Simulation summary

With optB86b-vdW on r2SCAN geometries, we obtain for Os solute in ZrB₂ (space group P6/mmm) (rich limits from the elemental reference phases or the onset of spontaneous vacancy formation, neglecting secondary compound phases) (remark: the same calculation in r2SCAN missed its lab check; may not be converged with the cell's size; this route is in doubt) a Zr-rich equilibrium activation enthalpy of diffusion via V_Zr, with its most stable site as the zero of energy of 10.02 eV and an activation energy for Zr-vacancy-mediated diffusion at equilibrium under B-rich conditions, referenced to the most stable site of 6.63 eV.